Calculated properties

| compound | space group | case | theory | remark | energy of the first plasmon for the polarisation of highest conductivity or averaged over polarisations [eV] |
|---|---|---|---|---|---|
| intermetallic CaYPd₄Au₂ | I4/mmm | wavelength: 633, thickness: 10 | r2SCAN, for the best-conducting or the mean polarisation | - | 8.75 |
| intermetallic CaCdIn₄Sn₂ | P4/mmm | - | r2SCAN, for the best-conducting or the mean polarisation | - | 11.35 |
| Zr₆NiTe₂ (zirconium nickel telluride) | P6̄2m | - | r2SCAN, for the best-conducting or the mean polarisation | above a zero of ε1 at 0.99 eV that is too damped to count | 17.76 |
| ZrGeSb | Pnma | - | r2SCAN, for the best-conducting or the mean polarisation | - | 17.23 |
| BaBi₂Sb (barium bismuth antimonide) | P4/mmm | - | r2SCAN+rVV10, for the best-conducting or the mean polarisation | - | 11.15 |
| intermetallic CaMg₄Pd | Cmcm | wavelength: 532, thickness: 10 | PBEsol, for the best-conducting or the mean polarisation | - | 10.25 |
| intermetallic BaPb | Cmcm | - | r2SCAN+rVV10, for the best-conducting or the mean polarisation | - | 9.54 |
| intermetallic Lu₂Ir₂Al | Immm | wavelength: 633, thickness: 10 | r2SCAN+rVV10, for the best-conducting or the mean polarisation | above a zero of ε1 at 2.62 eV that is too damped to count | 17.23 |
| intermetallic Hg₂Cd | I4/mmm | wavelength: 633, thickness: 10 | r2SCAN, for the best-conducting or the mean polarisation | - | 6.74 |
| CaInAl | P63mc | - | r2SCAN, for the best-conducting or the mean polarisation | above a zero of ε1 at 0.53 eV that is too damped to count | 12.18 |
| MgRuGe (magnesium ruthenium germanide) | P4/nmm | - | r2SCAN, for the best-conducting or the mean polarisation | above a zero of ε1 at 0.65 eV that is too damped to count | 18.53 |
| RbLi₄Sb₄ (rubidium lithium antimonide) | Immm | - | r2SCAN+rVV10, for the best-conducting or the mean polarisation | - | 11.87 |